DFT results

Task: estimate the rev-vdW-DF2 result for loss of a C atom from COH* to the Si-terminated Mo₅Si₃(110) surface, leaving OH* + C* (remark: not checked against measurements).
Answer: reaction energy (each species adsorbed separately) -0.27 eV

Task: estimate the optB88-vdW//rev-vdW-DF2 result for the reaction Al(CH3CH(CH2)CH3)3Cl* → Al(CH3CH(CH2)CH3)2Cl* + CH3CH(CH2)CH3* on Al-terminated Al3Ta(110) (remark: this method puts whole depositions too far uphill; a pose with a barely broken bond is lower).
Answer: reaction energy (each species adsorbed separately) -0.34 eV

Q: What does rev-vdW-DF2 give for CH₃CHCH₂N(CH₃)CH₃* → CH₃CHCH₂* + N(CH₃)₂* on Al-terminated θ-CuAl₂(001) (remark: not checked against measurements)?
A: The reaction energy (each species adsorbed separately) is -0.30 eV.

Task: estimate the rev-vdW-DF2 result for the dissociation of adsorbed MoNBr₂ into adsorbed MoNBr and Br on Mo/N-terminated β-Mo₂N(001) (remark: this method puts whole depositions too far uphill).
Answer: reaction energy (each species adsorbed separately) -0.48 eV

Task: estimate the r2SCAN+rVV10//rev-vdW-DF2 result for CH₃CHOH* → CH₂CHOH* + H* on Ru(0001) (remark: not checked against measurements).
Answer: reaction energy (each species adsorbed separately) -0.53 eV

Task: estimate the rev-vdW-DF2//r2SCAN+rVV10 result for the reaction Ru(tmm)(CO)3 → Ru(tmm)(CO)2* + CO (Ru(tmm)(CO)3 = tricarbonyl(trimethylenemethane)ruthenium) at a full inhibitor layer of acetic acid (bound by AcOH + OH* → C2H3O2* + H2O; 3.4 per nm²), less one molecule per cell, on a-WO₃ with 4.1 OH/nm² (W native oxide model) (1.46 nm² periodic slab model) (remark: not checked against measurements; one patch of a glass that a learned potential made).
Answer: reaction energy (from the separated reactants to the adsorbed products) 0.76 eV

Task: estimate the optB88-vdW//r2SCAN+rVV10 result for the reaction O-[C10H23Si]* + MoCl5 → O-MoCl4* + [C10H23Si]Cl at a full inhibitor layer of (dimethylamino)dimethyl(octyl)silane (bound by SiMe2(nOct)(NMe2) + H* → SiC10H23* + C2H7N; 2.7 per nm²), less one molecule per cell, on amorphous Al2O3 with 7.2 OH per nm² (1.11 nm² cell) (remark: not checked against measurements; energies may be too low, as the slab itself rearranged; one patch of a glass that a learned potential made; the slab has a lower form).
Answer: reaction energy (from the separated reactants to the adsorbed products) -1.04 eV

Task: estimate the RPBE//r2SCAN+rVV10 result for the reaction MoO2Cl2 → MoO2Cl* + Cl* on bare Ir(111) (1.02 nm² cell) (remark: not checked against measurements).
Answer: reaction energy (from the separated reactants to the adsorbed products) -0.35 eV

Q: What does RPBE//rev-vdW-DF2 give for the reaction NiHCl* + H* → NiCl* + H₂* on the Al/Ni-terminated NiAl(110) surface (remark: this method puts whole depositions too far uphill)?
A: The reaction energy (each species adsorbed separately) is 0.47 eV.

Q: What does r2SCAN+rVV10//rev-vdW-DF2 give for the reaction Ni(tmeda)Cl2* → Ni(CH3N(CH2)CH2CH2N(CH3)CH3)Cl2* + H* on Ni/Si-terminated NiSi(111) (tmeda: tetramethylethylenediamine) (remark: this method puts whole depositions too far uphill; may be bound too weakly, as this method favours another spin)?
A: The reaction energy (each species adsorbed separately) is -1.56 eV.

Task: estimate the rev-vdW-DF2 result for the reaction NH3* + Cl* → NH2* + HCl* on Si-terminated TiSi(210) (axes b < c < a) (remark: not checked against measurements).
Answer: reaction energy (each species adsorbed separately) 1.46 eV

Q: What does RPBE//rev-vdW-DF2 give for C₂H₆* → C₂H₅* + H* on Cu(111) (remark: not checked against measurements)?
A: The reaction energy (each species adsorbed separately) is 1.30 eV.

Q: What does rev-vdW-DF2 give for the reaction chain-C6* → 2 CCC* on Rh(211) (chain-C6: a chain of bare carbon atoms) (remark: not checked against measurements)?
A: The reaction energy (each species adsorbed separately) is -0.05 eV.

Q: What does r2SCAN+rVV10//rev-vdW-DF2 give for CCHCHC_ad → 2 CHC_ad on Al/Ir-terminated IrAl(110) (remark: not checked against measurements)?
A: The reaction energy (each species adsorbed separately) is 0.38 eV.

Task: estimate the optB88-vdW//r2SCAN+rVV10 result for the reaction [C5H9O2]* + Hf(NMe2)4 → NMe2* + [C5H9O2]Hf(NMe2)3* (Hf(NMe2)4 = tetrakis(dimethylamido)hafnium) at a full inhibitor layer of pivalic acid (bound by tBuCOOH + OH* → C5H9O2* + H2O; 3.3 per nm²) on amorphous HfO2 with 6.7 OH per nm² (1.19 nm² cell) (remark: not checked against measurements; a chelated product may be lower; a product has no bond to the surface, and might desorb; one patch of a glass that a learned potential made).
Answer: reaction energy (from the separated reactants to the adsorbed products) 0.04 eV

Q: What does rev-vdW-DF2 give for the reaction H2* → 2 H* on Si-terminated CoSi2(111) precovered with 13.5 Si per nm² (periodic surface cell of 1.12 square nanometres) (remark: not checked against measurements)?
A: The reaction energy (each species adsorbed separately) is -0.72 eV.

Task: estimate the rev-vdW-DF2//r2SCAN+rVV10 result for the reaction Co(CO)3(NO) → Co(CO)2(NO)* + CO on methylated amorphous SiO2 (a model of SiOCH), with 2.8 Si-CH3 and 1.4 OH per nm² (1.45 nm² cell) (remark: not checked against measurements; one patch of a glass that a learned potential made; the slab may have a lower form).
Answer: reaction energy (from the separated reactants to the adsorbed products) 0.72 eV, reaction energy (from the separated reactants to the separated products) 1.11 eV and desorption energy of the gaseous product 0.39 eV

Q: What does optB88-vdW//r2SCAN+rVV10 give for the reaction AlCl3 → AlCl2* + Cl* at a full inhibitor layer of (dimethylamino)trimethylsilane (bound by SiMe3(NMe2) → SiC5H14N* + ½ H2; 2.0 per nm²) on bare W(110) surface (1.48 nm² periodic slab model) (remark: not checked against measurements; other bonds change too; the inhibitors move aside, over an unknown barrier)?
A: The reaction energy (from the separated reactants to the adsorbed products) is -2.09 eV.

Task: estimate the RPBE//rev-vdW-DF2 result for CH₂CCH₂* → CH₂CCH* + H* on Mo(321) (remark: not checked against measurements).
Answer: reaction energy (each species adsorbed separately) -0.81 eV

Q: What does rev-vdW-DF2//r2SCAN+rVV10 give for the reaction Ru(tmm)(CO)3 → Ru(tmm)(CO)2* + CO* (Ru(tmm)(CO)3 = tricarbonyl(trimethylenemethane)ruthenium) at a full inhibitor layer of acetylacetone (enol) (bound by Hacac → C5H7O2* + ½ H2; 2.7 per nm²), less one molecule per cell, on bare Co(0001) (1.47 nm² cell) (remark: not checked against measurements)?
A: The reaction energy (from the separated reactants to the adsorbed products) is -1.75 eV.

Q: What does rev-vdW-DF2//r2SCAN+rVV10 give for the reaction WCl5 → WCl4* + Cl* at a full inhibitor layer of aniline (bound by aniline → C6H6N* + ½ H2; 4.5 per nm²) on clean TiN(100) surface (1.78 nm² periodic slab model) (remark: not checked against measurements)?
A: The reaction energy (from the separated reactants to the adsorbed products) is -0.08 eV.

Task: estimate the r2SCAN+rVV10//rev-vdW-DF2 result for the reaction Ta((CH3)3CN)(N(CH3)2)3* → Ta(N(CH3)2)3* + (CH3)3CN* on Si-terminated TaSi2(10-12) (remark: this method puts whole depositions too far uphill).
Answer: reaction energy (each species adsorbed separately) -1.50 eV

Q: What does optB88-vdW//rev-vdW-DF2 give for the reaction CH2NH* → CH2N* + H* on Si-terminated C54-TiSi2(111) (remark: not checked against measurements)?
A: The reaction energy (each species adsorbed separately) is 0.24 eV.

Task: estimate the r2SCAN+rVV10//rev-vdW-DF2 result for the reaction Ta((CH3)3CNH)(NH)* → Ta((CH3)3CN)(NH)* + H* on N-terminated ε-TaN(10-11) (remark: this method puts whole depositions too far uphill).
Answer: reaction energy (each species adsorbed separately) -0.90 eV